At the r2SCAN on r2SCAN+rVV10 geometries level, an F atom (in a molecule with no bond to the surface; bonded to H; accepting 2 H bonds from O, donating an H bond to O) of intact adsorbed HF on amorphous Al2O3 with 7.2 OH per nm² (coverage 0.90 per nm²) (remark: one small patch, and a learned potential made the glass; the surface is metastable, as it has a lower form; at best metastable, as a reacted form is lower) shows a ground-state Bader charge of F of -0.81 e, a Bader charge on core-ionised F, counting the hole's positive charge of 0.01 e and a gain in QTAIM electron population of the adsorbate due to the core hole (exaggerates the charge transfer) of 0.18.
At the r2SCAN on r2SCAN+rVV10 geometries level, an F atom (in a molecule with no bond to the surface; bonded to Cl; accepting an H bond from O; one of 2 alike) of intact adsorbed ClF3 on amorphous SiO2 with 4.1 OH groups/nm² (coverage 0.69 per nm²) (remark: one small patch, and a learned potential made the glass; the surface is metastable, as it has a lower form) shows a ground-state Bader charge of F of -0.54 e, a Bader charge on core-ionised F, counting the hole's positive charge of 0.05 e, a gain in QTAIM electron population of the adsorbate due to the core hole (exaggerates the charge transfer) of 0.17 and a range of initial-state F 1s core-level shifts among like atoms (max − min) of 0.49 eV.